Cs3AuI2 (space group P4/mmm) was studied in HSE06 hybrid DFT, where its calculated lowest direct bandgap equals 3.44 eV.

LiZrPtIn (space group F-43m, cubic) was studied in HSE06 hybrid DFT, where its calculated lowest direct bandgap equals 2.11 eV and its bandgap calculated with spin–orbit coupling (SOC) equals 1.46 eV.

AgHg2GaS4 (space group I-42m, tetragonal) was studied in HSE06 hybrid DFT, where its calculated lowest direct bandgap equals 1.19 eV.

Within HSE06 hybrid DFT, Al2Si2O7 (space group P21/c, monoclinic) is found to have a calculated lowest direct bandgap of 7.16 eV.

Within HSE06 hybrid DFT, KCuBeTiSe3S (space group Ama2, orthorhombic) is found to have a calculated lowest direct bandgap of 2.41 eV.

LiCu3AlSbO6 (space group P6322, hexagonal) was studied in HSE06 hybrid DFT, where its calculated lowest direct bandgap equals 2.46 eV and its bandgap calculated with spin–orbit coupling (SOC) equals 2.42 eV.

Within HSE06 hybrid DFT, NaMg2Mo2O8(OH)·H2O (space group Cm) is found to have a calculated lowest direct bandgap of 5.76 eV, a bandgap calculated with spin–orbit coupling (SOC) of 5.76 eV, a volumetric mass density of 3.44 g/cm3 and an energy relative to competing phases of -5 meV/atom.

B9C2N9 (space group Pm, monoclinic) was studied in HSE06 hybrid DFT, where its calculated lowest direct bandgap equals 2.70 eV.